First-principles data

Calculations on a neutral Y vacancy in Y3IrRhPtZn3 [P3] (27-atom cell) with DFT-PBEsol yield a density of states N(E) averaged over approximately EF ± 0.4 eV of 0.471 states/eV per atom.
Calculations on a neutral Si-on-Te antisite (site 2 of 2) in Y6SiTe3S2 [C2/m] (36-atom cell) with DFT-r2SCAN yield a density of states N(E) averaged over approximately EF ± 0.4 eV of 0.350 states/eV per atom.
Calculations on Ag substituting for Ir in SrIr2Ge2 [I4/mmm] (1 in 10) with HISS yield a density of states N(E) averaged over approximately EF ± 0.4 eV of 0.271 states/eV per atom.
Calculations on Ca2Ag4Al5 [Fmmm] with DFT-PBEsol yield a density of states N(E) averaged over approximately EF ± 0.4 eV of 0.316 states/eV per atom.
With DFT-PBEsol, we obtain for neutral Ga on the Sb site in rhombohedral GaY8Sb3Te4 [R-3m, No. 166] (calculated in a cell of 32 atoms) a density of states N(E) averaged over approximately EF ± 0.4 eV of 0.340 states/eV per atom.
With DFT-PBEsol, we obtain for Fe substituting for Si in Cr3Si [Pm-3n] (1 in 8) a density of states N(E) averaged over approximately EF ± 0.4 eV of 0.753 states/eV per atom, a spin polarization near EF of -3.41 %, a net spin magnetization integrated over the cell of 1.923 Bohr magnetons and a max. atomic spin moment ms of 1.419 Bohr magnetons.
With HISS, we obtain for rhombohedral Y3MgBa3Se8 [R-3m, No. 166] a density of states N(E) averaged over approximately EF ± 0.4 eV of 0.200 states/eV per atom.
With DFT-HSE06, we obtain for a substitutional Bi impurity at the Sb site (4-fold site) in orthorhombic PdCuLaSb2 [Cmme, No. 67] (on 1 of 12 sublattice sites) a density of states N(E) averaged over approximately EF ± 0.4 eV of 0.299 states/eV per atom.
With DFT-r2SCAN, we obtain for tetragonal Pu2SeS [P4/mmm, No. 123] a density of states N(E) averaged over approximately EF ± 0.4 eV of 1.182 states/eV per atom, a spin polarization near EF of 78.49 %, a max. atomic spin moment ms of 5.156 Bohr magnetons and a mixing energy relative to PuSe and PuS in the Fm-3m structure of -3.546 meV atom⁻¹.
With DFT-HSE06, we obtain for a neutral La-site vacancy in rhombohedral LaLuO2 [R-3m, No. 166] (calculated in a cell of 28 atoms) a density of states N(E) averaged over approximately EF ± 0.4 eV of 0.209 states/eV per atom.
With DFT-HSE06, we obtain for a neutral Ga vacancy in Ti2Pd2InGa [P-6m2] (36-atom cell) a density of states N(E) averaged over approximately EF ± 0.4 eV of 0.535 states/eV per atom.
Calculations on a substitutional Nb impurity in cubic Au [Im-3m, No. 229] (on 1 of 32 sublattice sites) with HISS (remark: doubtful: a missing or small moment may come from starting with too little spin, or none) yield a density of states N(E) averaged over approximately EF ± 0.4 eV of 0.270 states/eV per atom.
With r²SCAN+SOC, we obtain for a substitutional Bi impurity at the Nb site (site 1 of 2) in trigonal Nb2ZrHfN4 [P3m1, No. 156] (on 1 of 8 sublattice sites) a density of states N(E) averaged over approximately EF ± 0.4 eV of 0.253 states/eV per atom.
With DFT-PBEsol, we obtain for a substitutional Fe impurity at the Rh site in rhombohedral Al3RhHf2 [R-3m, No. 166] (on 1 of 4 sublattice sites) a density of states N(E) averaged over approximately EF ± 0.4 eV of 0.792 states/eV per atom, a spin polarization near EF of -1.69 %, a net spin magnetization integrated over the cell of 0.573 Bohr magnetons and a max. atomic spin moment ms of 0.942 Bohr magnetons.
Calculations on a substitutional Hf impurity at the Nb site (12-fold site) in tetragonal Nb5Se4 [I4/m, No. 87] (on 1 of 15 sublattice sites) with HSE12s yield a density of states N(E) averaged over approximately EF ± 0.4 eV of 0.422 states/eV per atom.
Calculations on a neutral Ge-site vacancy (next to 2 Ge and 2 Sn) in orthorhombic Sn4SiGe3 [Pmm2, No. 25] (calculated in a cell of 32 atoms) with TM yield a density of states N(E) averaged over approximately EF ± 0.4 eV of 0.235 states/eV per atom.
Calculations on a neutral S vacancy (site 1 of 3) in Sn4S3Se2Te3 [P3m1] (36-atom cell) with r²SCAN+D3(BJ) yield a density of states N(E) averaged over approximately EF ± 0.4 eV of 0.223 states/eV per atom.
With DFT-PBEsol, we obtain for triclinic IrBaO5 [P-1, No. 2] a density of states N(E) averaged over approximately EF ± 0.4 eV of 0.573 states/eV per atom.
Calculations on a substitutional Ru impurity at the Mo site in hexagonal MoP (on 1 of 27 sublattice sites) with DFT-PBEsol yield a density of states N(E) averaged over approximately EF ± 0.4 eV of 0.395 states/eV per atom.
Calculations on Bi substituting for Ge (site 6 of 6) in SnSi6CGe6 [Cm] (1 in 18) with DFT-r2SCAN yield a density of states N(E) averaged over approximately EF ± 0.4 eV of 0.073 states/eV per atom.
Calculations on a substitutional S impurity at the N site (next to 6 Ta) in trigonal MoTa3N2 [P3m1, No. 156] (on 1 of 8 sublattice sites) with r²SCAN+SOC yield a density of states N(E) averaged over approximately EF ± 0.4 eV of 0.543 states/eV per atom.
With r²SCAN+SOC, we obtain for neutral W on the Rh site in tetragonal Rh4WMg3 [I4/mmm, No. 139] (calculated in a cell of 32 atoms) a density of states N(E) averaged over approximately EF ± 0.4 eV of 0.387 states/eV per atom.
Calculations on orthorhombic Zr3CP [Cmcm, No. 63] with DFT-r2SCAN yield a density of states N(E) averaged over approximately EF ± 0.4 eV of 0.415 states/eV per atom.
With DFT-PBEsol, we obtain for triclinic Ag2Au10Ca [P-1, No. 2] (remark: doubtful) a density of states N(E) averaged over approximately EF ± 0.4 eV of 0.254 states/eV per atom.